compound; space group; system; functional; remark; result; experiment
Ag3Pt; Pm-3m; -; hybrid DFT (HSE06); -; mean Fermi speed 11.55 10⁵ m/s; -
FeSe2Tl2; Ibam; -; HISS; not the ground state; electron effective mass m* 1.23 m₀; -
CdCu4S8Sn2Zn; C2; (001) in-plane biaxial strain of +1%; DFT (r2SCAN); -; average volume per atom 21 Å³/atom; -
Ag2GeTe3; Cmc21; (100) in-plane biaxial strain of -3%; hybrid DFT (HSE06); -; theoretical energy gap 0.8 eV; unstrained Ag2GeTe3 (phase not stated): band gap = 0.25 eV (existence of the compound disputed)
AlIr2Mn; P4/mmm; -; DFT (r2SCAN); -; formation energy -0.8 eV per atom; -
Al4As2CdP2S; Pm; (001) in-plane biaxial strain of -0.75%; hybrid DFT (HSE06); -; "longest As–neighbour distance in the first coordination sphere 2.569 Å; relative change in the (001) interplanar spacing 0.417 %"; -
As3O2PTe4; Cm; -; MN12-SX; -; theoretical energy gap 0.9 eV; -
AsAu3KNa2P; P1; -; hybrid DFT (HSE06); doubtful: it includes the strain energy of another functional's geometry; energy difference ΔE with respect to the R3m ordered configuration 0.661 meV atom⁻¹; -
Al4Ga2N3P3; Cm; (100) in-plane biaxial strain of -2%; hybrid DFT (HSE06); -; "theoretical smallest direct gap 1.101 eV; E(ε) − E(0) 10.05 meV atom⁻¹; average in-plane stress (σ_xx + σ_yy)/2 (tensile > 0) -5.310 GPa"; -
Al5AsGaP5; P3m1; -; PET-OMAD-S (machine-learned potential); -; "modulus of rigidity (Hill average) 42.32 GPa; VRH Young's modulus 107.8 GPa; single-crystal elastic constant C11 144.1 GPa; single-crystal elastic constant C12 51.64 GPa; single-crystal elastic constant C13 42.49 GPa; single-crystal elastic constant C33 153.4 GPa"; -
HfPt4Sb4Ti2; Aem2; -; DFT (r2SCAN); -; formation energy -0.9 eV per atom; -
FeNi4Pd; C2/m; -; PBEsol+DMFT; -; "long-time d-shell moment in the paramagnet (maximum over sites) 2.610 μ_B; maximum instantaneous local moment of a d shell 2.812 μ_B"; -
calcium pyrophosphate; C2/m; -; DFT (r2SCAN); -; "directionally averaged hole effective mass (harmonic mean) 2.537 m₀; highest Γ-point phonon frequency of the simulation cell 1177 1/cm"; -
simple cubic phosphorus; -; P = 2.5 GPa; HSE06+D3(BJ); -; "N(E) within ~0.2 eV of E_F 0.243 states/eV per atom; mean Fermi speed 18.94 10⁵ m/s"; -
Ba3Ge2O6Sr; P-3m1; (10-10) in-plane biaxial strain of -2%; hybrid DFT (HSE06); -; theoretical energy gap 3.2 eV; -
MoNi2TaTi2; P4mm; -; HSE12s; -; N(E) within ~0.2 eV of E_F 0.777 states/eV per atom; -
La2Sn3Zn5; P-4m2; -; DFT (PBEsol); -; N(E) within ~0.2 eV of E_F 0.294 states/eV per atom; -
Bi2Cu2O2SSe; P4mm; -; DFT-LDA; -; average volume per atom 16 Å³/atom; -
Mg3Pt2Cd2; R-3m; -; PET-OMat-S (machine-learned potential); -; average volume per atom 20 Å³/atom; -
Cd3Te4Zn; C2/m; -; DFT (r2SCAN); -; N(E) within ~0.2 eV of E_F 0.155 states/eV per atom; -
AlPd8; I4/mmm; -; MACE-MPA-0 (machine-learned potential); -; "single-crystal elastic constant C44 78.51 GPa; Poisson's ratio (Voigt–Reuss–Hill average) 0.363; polycrystalline longitudinal elastic wave velocity v_l 4.471 km s⁻¹; polycrystalline shear wave velocity 2.071 km s⁻¹; θ_D from the mean sound velocity 280.3 K"; -
CdCoCsH6; P312; -; DD-r2SCANH; doubtful: the k-points may have missed a band edge, or a crossing of bands; theoretical energy gap 4.4 eV; -
TeS3O8; C2; -; SCAN+rVV10; doubtful; electron effective mass m* 5.33 m₀; -
Ca2F7K3; I4/mmm; -; DD-RSH-CAM; -; theoretical energy gap 12.4 eV; -